DFT results

compound; symmetry; system; method; result; lab value
Sc3As2S; Immm; -; phonons alone in r2SCAN, at 300 K; "electron mean free path λ at 300 K (r2SCAN, with any SOC correction) 11.5 nm; phonon-limited electrical resistivity at 300 K 16.70 μΩ-cm"; -
Sr3Fe3NbSi2O14; P321; -; PBEsol+DMFT at 600 K with no U on the anions; "DMFT absorption onset (α = 5 μm⁻¹) in the insulating state 3.3 eV; optical absorption coefficient α at λ = 633 nm (DMFT) 0.0 per μm; DMFT-calculated reflectivity R at λ = 633 nm 11 %; paramagnetic band gap in the DMFT optical calculation 3.0 eV; α_sol (200 nm insulator film, DMFT) 3 %"; -
stannite copper cadmium germanium sulfide; -; -; DFT (r2SCAN); total magnetic moment per atom 0.0 μB per atom; -
rhombohedral magnesium cyanamide (MgCN2); R-3m; temperature: 300; Boltzmann equation in the hybrid HSE06; "average lattice thermal conductivity at 300 K from the Boltzmann transport equation (HSE06) 21.82 W m⁻¹ K⁻¹; lowest principal lattice thermal conductivity (LTC) at 300 K from an HSE06 phonon BTE calculation 19.80 W m⁻¹ K⁻¹; highest-to-lowest directional ratio of lattice thermal conductivity κ_l at 300 K obtained by solving the BTE with HSE06 1.31; HSE06-BTE average phonon linewidth normalized by frequency at 300 K 1.18 %; coherence (tunnelling) conductivity normalised to total κ_L at 300 K (HSE06 + BTE) 1.19 %"; -
NiAsO3; P-31m; -; r2SCAN+U with independent particles and r2SCAN+U's gap; "IPA optical dielectric constant 4.30; α(589 nm) 0.00 per μm; theoretical maximum solar cell efficiency for a film 30 nm thick 1.27 %"; -
Li2B2S5; Cmcm; -; hybrid DFT (HSE06); calculated band gap E_g 3.4 eV; -
orthorhombic BaZnOTe; Cmcm; -; DFT (r2SCAN); total magnetic moment per atom 0.0 μB per atom; -
tetragonal AgIn2AsTe2; I-4m2; -; DFT (r2SCAN); "ρ_calc 5.75 g cm⁻³; decomposition energy (negative if stable) 12 meV per atom; cohesive energy E_c 2.88 eV atom⁻¹"; -
orthorhombic RbAu2AsS4; I222; -; hybrid DFT (HSE06); calculated min. direct gap 1.89 eV; -
trigonal La3BiSe2; P-3m1; -; DFT (r2SCAN); "phonon contribution to the resistivity at T = 300 K along the best-conducting axis 42.74 μΩ-cm; maximum-to-minimum directional resistivity ratio 1.36; ρ_ph(77 K) from Ziman's formula with r2SCAN 9.37 μΩ-cm; temperature coefficient of resistivity (TCR) due to electron-phonon scattering at 300 K, calculated with r2SCAN 0.346 % per K; τ_Drude (300 K, r2SCAN) 11.3 fs; r2SCAN plasma frequency 3.04 eV"; -
Ca2CdSeS2; Cmcm; temperature: 300; Boltzmann equation in PET-MAD, on a structure that the potential relaxed and DFT didn't; "average lattice thermal conductivity at 300 K from the Boltzmann transport equation with a machine-learned potential 4.33 W m⁻¹ K⁻¹; κ_L along the highest-κ_L direction (BTE, MLIP, 300 K) 8.65 W m⁻¹ K⁻¹; smallest eigenvalue of κ_lat (ML potential, phonon BTE, T = 300 K) 2.16 W m⁻¹ K⁻¹; max-to-min anisotropy ratio of the phonon thermal conductivity at 300 K from BTE calculations with a machine-learned force field 4.02; average isotopically pure lattice thermal conductivity at 300 K (BTE, machine-learning potential) 4.37 W m⁻¹ K⁻¹; average phonon broadening relative to mode frequency at 300 K from the BTE with a machine-learning force field 2.39 %"; -
orthorhombic Sr3Mg4Ge4; Immm; -; phonons alone in PBEsol, at 300 K; electron mean free path at 300 K 8.6 nm; -
monoclinic Sc2V3O8; C2/m; -; DFT (r2SCAN); "ρ_calc 4.37 g cm⁻³; decomposition energy (negative if stable) 7 meV per atom; cohesive energy E_c 6.57 eV atom⁻¹"; -
gallium antimonide (GaSb); -; -; r2SCAN+rVV10; "ρ_calc 5.59 g cm⁻³; decomposition energy (negative if stable) -206 meV per atom; cohesive energy E_c 3.12 eV atom⁻¹"; density 5610 kg/m³ (zincblende, 298 K), cohesive energy 139 kcal/mol (four-coordinate structure)
tetragonal AgCuInGaTe4; I-4; temperature: 300, mass of: Ag, mass: 63.5; Boltzmann equation in r2SCAN, with Ag's mass set to 63.5; "coherence fraction κ_C/(κ_P + κ_C) at 300 K from r2SCAN BTE calculations with one element's mass modified 2.00 %; four-phonon contribution to the total scattering rate of heat-carrying phonons at 300 K with one element's mass modified (BTE, r2SCAN) 20.0 %; Λ_50 at 300 K (phonon BTE, r2SCAN, mass of one element changed) 135.7 nm; r2SCAN phonon thermal conductivity in the a direction at 300 K from Boltzmann transport theory with one element's mass artificially altered 4.72 W m⁻¹ K⁻¹; b-direction κ_ph at 300 K from the Peierls–Boltzmann equation at the r²SCAN level, with one element assigned a different atomic mass 4.72 W m⁻¹ K⁻¹; c-axis lattice thermal conductivity at 300 K from the Boltzmann transport equation in r2SCAN with the atomic mass of one element altered 4.43 W m⁻¹ K⁻¹"; -
orthorhombic Ba2ZnS3; Pnma; temperature: 300; DFT-PBEsol; "largest principal value of the PBEsol BTE lattice thermal conductivity tensor at 300 K 2.31 W m⁻¹ K⁻¹; average lattice thermal conductivity of the isotopically pure crystal at 300 K (BTE, PBEsol) 1.95 W m⁻¹ K⁻¹; τ_4ph⁻¹/τ_tot⁻¹ of heat-carrying modes (300 K, BTE, PBEsol) 4.8 %; Λ_50 (PBEsol phonon BTE, 300 K) 26.5 nm; a-axis lattice thermal conductivity at 300 K (BTE, PBEsol) 1.88 W m⁻¹ K⁻¹; PBEsol phonon thermal conductivity in the b direction at 300 K from Boltzmann transport theory 2.31 W m⁻¹ K⁻¹"; -
monoclinic Ag2CdGeTe4; Pc; -; hybrid DFT (HSE06); formation enthalpy -0.3 eV atom⁻¹; -
L12 Ni3Ge; Pm-3m; -; r2SCAN+rVV10; calculated band gap E_g 0.0 eV; -
Sc2TiO5; Cmcm; -; r2SCAN+rVV10; total magnetic moment per atom 0.0 μB per atom; -
alpha-zinc orthovanadate; -; -; r2SCAN+rVV10; total magnetic moment per atom 0.0 μB per atom; -
4H-Ag; P63/mmc; -; DFT (r2SCAN); "product λ⟨ω²⟩ of EPC constant and mean square phonon frequency in r2SCAN, with any SOC correction 26 meV²; ω_log 11.9 meV"; -
Hf2TaMn3; P-3m1; (11-20) surface; DFT (r2SCAN); WF 4.5 eV; -
monoclinic SiTeS; P2_1/c; -; Boltzmann equation in r2SCAN+rVV10; "fractional contribution of intermode tunnelling to κ_ph at T = 300 K from the phonon Boltzmann equation in r2SCAN 2.98 %; highest-to-lowest directional ratio of lattice thermal conductivity κ_l at 300 K obtained by solving the BTE with r2SCAN force constants 4.08; vdW-corrected r2SCAN phonon thermal conductivity κ_ph in the direction of poorest heat conduction at 300 K 0.79 W m⁻¹ K⁻¹; mode-averaged phonon linewidth normalized by frequency at 300 K in r2SCAN with van der Waals corrections 1.3 %; mean κ_lat at T = 300 K obtained by solving the phonon Boltzmann equation with r2SCAN force constants 1.90 W m⁻¹ K⁻¹"; -
Lu3Au3Sb4; I-43d; temperature: 600, bands: hse06, doping: 19; Boltzmann transport with scattering in proportion to the density of states (r2SCAN's bands fitted to HSE06's, without spin-orbit coupling); "Seebeck coefficient α at 600 K for 10¹⁹ cm⁻³ electron doping with relaxation time τ ∝ 1/DOS -302 μV K⁻¹; Seebeck coefficient at 600 K and a hole concentration of 10¹⁹ cm⁻³ (scattering rate proportional to the DOS) 481 μV K⁻¹"; -